First-principles data

conversion of Ru(CH₃CH(CH₂)CH₃)Cl(CO)₃ + H to RuCl(CO)₃ + CH₃CH(CH₃)CH₃ (all species adsorbed) on the Al/Ru termination of RuAl(110)
functional: r2SCAN+rVV10//rev-vdW-DF2
remark: this method puts whole depositions too far uphill; a ligand is bound by another atom than usual; the slab's lower magnetic state isn't used
reaction energy relative to isolated adsorbed species, without coadsorbate interactions: -0.08 eV

reaction Ru(CH2CHCHCH2)(PhEt)* → Ru(CH2CHCCH2)(PhEt)* + H* on Ru(10-15) precovered with 1.2 PhEt per nm², 1.69 nm² cell, PhEt: ethylbenzene
functional: harmonic transition-state theory on optB88-vdW//rev-vdW-DF2
remark: the same calculation in rev-vdW-DF2 missed its lab check on clean surfaces' barriers; an adsorbate's ring lies on the surface, and has nearly left its metal; may be too fast, as any rise to the separated fragments isn't counted
200 °C forward rate constant, log10(k/s⁻¹): 6.3
300 °C forward rate constant, log10(k/s⁻¹): 7.6
400 °C forward rate constant, log10(k/s⁻¹): 8.5

hydroxylated m-HfO₂(1̄11) surface (OH coverage: 2.3 nm⁻² terminal, 2.3 nm⁻² bridging), band of the symmetric Hf-O stretch of OH bonded to two Hf (mixed with the bend of OH bonded to two Hf; Hf-O stretch of OH bonded to two Hf; 2 modes per cell) at the reacting site before the step O-H* + O-HfCl3* → (O)2HfCl2* + HCl (earlier: HfCl4 binds at O-H and loses Cl as HCl), 1.3 nm² supercell
functional: r2SCAN+rVV10
remark: not checked against measurements; less sure, as it couples to atoms that were held
IR intensity per cell with the field normal to the surface: 23 km/mol

amorphous In-Ga-Zn oxide (In:Ga:Zn = 10:1:1), O atom (bonded to 3 In and 1 Ga; 3.59 Å from the defect) at interstitial H (charge -1; as a hydroxyl; nearest metals In at 2.7 Å, In at 2.8 Å, In at 2.8 Å, In at 3.0 Å and In at 3.0 Å)
functional: LAK on r2SCAN geometries
remark: such values missed their lab check; a learned potential made the glass; metals trap two of the electrons, and in HSE06 such forms are almost never as stable as charge +1; includes a lasting rearrangement of the glass
¹⁷O C_Q: -1.44 MHz

perovskite CaTiO3 with 6 Ba for Ca and 6 Zr for Ti in 8 formula units, one quasi-random cell, stress-free, space group P1, pseudocubic axes a ≤ b ≤ c
functional: r2SCAN+rVV10
remark: not checked against measurements; the perovskite cell's tilts and polarity may come from its cation order
maximum lattice angle deviation from 90°: 0.1 deg

alpha-quartz silicon(IV) oxide, Hf-on-Si substitution neighboring a F interstitial defect, spin state with total moment 1 μB for defect charge 0 and 0 μB for defect charge -1, metastable form of the defect at charge -1
functional: HISS
remark: such values missed their lab check
vertical photoluminescence energy for electron capture at charge 0: 4.34 eV
Franck-Condon photoionization energy for electron release from charge -1: 8.15 eV
E_em^vert (h⁺ capture, initial q = -1): 0.82 eV
vertical excitation energy from the VBM to the defect level, initial charge state 0: 4.64 eV

cubic gallium monoarsenide, N-on-As substitution neighboring a Sn-on-Ga substitution, charge 0, C3v symmetry, local vibrational mode: the 2nd highest of 2
functional: DFT-r2SCAN
remark: less sure, as it changed much with one k-point; may lie within the host's longitudinal optical band
fraction of the mode's kinetic energy localized on the defect's N atom: 0.64
largest single-atom fractional contribution to the mode kinetic energy among the 3 Ga neighbors 2.03 Å away from the N of the defect: 0.05
squared amplitude of the normalized mass-weighted eigenvector on a Ga atom 2.03 Å from the defect N, 2nd largest of 3 such values: 0.05
squared amplitude of the normalised mass-weighted eigenvector on a Ga atom 2.03 Å from the defect N, 3rd largest of 3 such values: 0.05
angle between ⟨111⟩ and the displacement of the defect N atom: 0 deg

(2×2)-O/Ir(111), 0.25 ML in fcc hollow sites, band of the C-C stretch of CH bonded to two C and Ru (mixed with the bend of CH bonded to two C and Ru; the higher in wavenumber of 2 such; 2 modes per cell) at the reacting site after the step RuCp2 → Ru(C5H5)* + C5H5*, 1.0 nm² supercell
functional: rev-vdW-DF2
remark: the product may have lower forms
mean bond length ⟨r⟩ of the stretching bonds: 1.434 Å

4H-carborundum [P6₃mc, #186], Cl-on-C substitution neighboring a H interstitial defect, at the h site of C, total magnetic moment 1 μ_B for q = +1 and 0 μ_B for q = 0, metastable configuration for q = +1
functional: HISS
remark: this method missed its lab check
(0/+1) level relative to the valence band maximum: 2.96 eV
(0/+1) level's depth below the conduction band minimum: 0.72 eV

bare GaN(10-10), ordered monolayer of the alcohol C8H18O (R-OH → RO* + H*, R = octyl, H* on a surface anion), 3.04 molecules per nm², 1 per cell
functional: rev-vdW-DF2
remark: this kind of calculation missed its lab check; such tilts were far too large
tail-group tilt (from surface normal): 57 deg

α-aluminum(III) oxide [R3̄c, #167], La-on-Al substitution neighboring a Zn-on-Al substitution, charge 0, spin 1/2, about C1 symmetry, nucleus: O with 2 Al at 1.87 to 1.91 Å, 1 Zn at 2.06 Å, 1 O at 2.14 Å and 1 La at 2.19 Å, 2.14 Å from the atom with the most spin
functional: r2SCAN on HSE06 geometries
remark: in a test radical the isotropic part was over 25% off the all-electron value
¹⁷O Fermi contact term: -86.8 MHz
uniaxial hyperfine constant b of the oxygen-17 nucleus (A∥ = a + 2b): -57.2 MHz

monoclinic gallium sesquioxide, Hf-on-Ga substitution neighboring a Mg-on-Ga substitution, 0 charge state, on the gallium site with 6 oxygen neighbors between 1.94 and 2.07 Å
functional: DFT-r2SCAN
remark: such values missed their lab check
defect-induced change in the 1s binding energy of one oxygen atom 1.3 Å from the center of the defect (initial-state model, relative to the perfect crystal): -0.14 eV
defect-induced change in the 1s binding energy of one oxygen atom 1.5 Å from the center of the defect (initial-state model, relative to the perfect crystal): -0.20 eV
defect-induced change in the 1s binding energy of one oxygen atom 2.4 Å from the center of the defect (initial-state model, relative to the perfect crystal): -0.61 eV
defect-induced change in the 1s binding energy of one oxygen atom 2.5 Å from the center of the defect (initial-state model, relative to the perfect crystal): -0.45 eV
initial-state O 1s core-level binding-energy shift relative to the perfect crystal (single atom 2.6 Å from the defect center, lower value of the 2 inequivalent sites at that distance): 0.03 eV
initial-state chemical shift of the oxygen 1s binding energy, referenced to the perfect lattice, for the atom with the higher value of 2 distinct kinds lying 2.6 Å from the centre of the defect: 0.27 eV